* bare, unpassivated (110) In0.5Ga0.5As, surface As atom (bonded to 2 In, and to O of the adsorbate; 0.2 Å above the adsorbate-free surface's top heavy atom) beside adsorbed atomic O, coverage 0.69 per nm²: r2SCAN on r2SCAN+rVV10 geometries (remark: the alloy is an ordered stand-in; a bond of the surface opens) As Bader charge (ground state) 0.24 e, final-state partial charge on As from Bader analysis, including the charge of the core hole 0.16 e
* ZB GaAs, Ga-site Cd, charge -1: r2SCAN average net Bader charge of 4 arsenic atoms at a distance of 2.6 Å from the defect centre -0.68 e, average net Bader charge of 11 gallium atoms at a distance of 4.0 Å from the defect centre 0.67 e
* bare InAs(110), surface As atom (bonded to 3 In, and to In of the adsorbate; 0.3 Å below the adsorbate-free surface's top heavy atom) beside the adsorbed product of the step InMe3 → InMe2* + Me*, coverage 0.64 per nm²: r2SCAN on r2SCAN+rVV10 geometries (remark: the product may have lower forms) As Bader charge (ground state) -0.84 e, final-state partial charge on As from Bader analysis, including the charge of the core hole -0.84 e
* zinc-blende AlAs [F-43m], Ti on Al's site, charge +1, atom: As with 1 Ti at 2.47 Å and 3 Al at 2.49 to 2.50 Å, 2.5 Å from the defect: r2SCAN net Bader charge on As in the ground state -1.74 e, shift in the QTAIM atomic charge of As from its value in the defect-free crystal 0.25 e
* 4H-SiC, Si-site As paired with Si-site Ga, 4H polytype, charge 0, on the Si site with 4 C at 1.88 to 1.89 Å and the Si site with 4 C at 1.89 to 1.90 Å, atom: As with 4 C at 1.89 to 1.93 Å, part of the defect: r2SCAN net Bader charge on As in the ground state 1.35 e
* bare Pd(111) slab, As atom (bonded to 3 Pd of the surface) of reacted AsH3 (split into As (on Pd) and 3 × H (on Pd)), coverage 0.95 per nm²: r2SCAN on r2SCAN+rVV10 geometries (remark: other products may be lower) As Bader charge (ground state) 0.38 e, final-state partial charge on As from Bader analysis, including the charge of the core hole 0.02 e, gain in QTAIM electron population of the adsorbate due to the core hole (exaggerates the charge transfer) 1.37